formula; symmetry; system; functional; remark; result; experiment
AlGaS3; -; 2D form; r2SCAN+D3(BJ); -; IP 7.03 eV; -
Mo2S2SeTe; No. 12; 2D form, N = 3 layers; rVV10; -; direction-averaged hole mass mh (harmonic mean) 0.975 m_0; -
AlLa14Y; No. 123; neutral V_La (site 2 of 5), cell size N_atoms = 32; DFT-r2SCAN; -; D(E) averaged from about 0.4 eV below to about 0.4 eV above EF 1.484 states/eV per atom; -
Mg5Pt3; No. 140; (101) surface plane, film thickness 9.4 Å; HISS; doubtful: it includes the strain energy of another functional's geometry; surface energy 1.08 J/m^2; -
Al3GaN3P; No. 8; -; DFT-r2SCAN; -; "cell length a 5.636 Å; b 3.254 Å; cell length c 22.00 Å"; -
elemental iron (Fe); No. 166; (0001) surface plane, film thickness 13.5 Å; DFT-PBEsol; -; surface energy 3.15 J/m^2; Fe (α (bcc), Im-3m): mean surface energy 2.2 J/m²
AuBa2Ca; No. 160; Rb_Ba (12-fold site), 25% Rb doping; DFT-r2SCAN; -; "cell length a 4.560 Å; cell length c 33.38 Å; mean dopant–neighbour distance over the 12 closest atoms 4.716 Å; per-atom volume change ΔV/V0 4.581 %"; -
AgAuLaPd; No. 160; (11-20) surface plane, film thickness 11.5 Å; TM; -; work function 3.79 eV; -
Al2As6Ga6NP; No. 38; -; PET-OMat-S (machine-learned potential); -; compression modulus 70 GPa; -
hcp aluminium; No. 194; Pb_Al, 1 in every 48 substituted; DFT-r2SCAN; -; D(E) averaged from about 0.4 eV below to about 0.4 eV above EF 0.411 states/eV per atom; -
AgCd2InS4; No. 8; -; rVV10; doubtful: it includes the strain energy of another functional's geometry; formation enthalpy -0.60 eV/atom; -
AuBa3; No. 166; (11-20) surface plane, film thickness 6.9 Å; DFT-HSE06; -; D(E) averaged from about 0.2 eV below to about 0.2 eV above EF 1.055 states/eV per atom; -
As2BeCs4; No. 166; -; DFT-HSE06; -; formation enthalpy -0.46 eV/atom; -
AsIn6N4P; No. 156; O_N (site 3 of 4), 1 in every 12 substituted; DFT-PBEsol; doubtful; "net magnetic moment of the simulation cell (spin only) 0.001 μB; largest local spin magnetic moment μ_spin 0.000 μB"; -
RuCu2Al6; P-3m1; Li substituting for Cu, 1 in 8; DFT-PBEsol; -; substitution energy 1.17 eV; -
Ag12Ba; No. 12; neutral V_Ag (site 1 of 3), 26-atom cell, Ba-rich growth conditions; BEEF-vdW; doubtful: it includes the strain energy of another functional's geometry; formation energy E_f 0.37 eV; -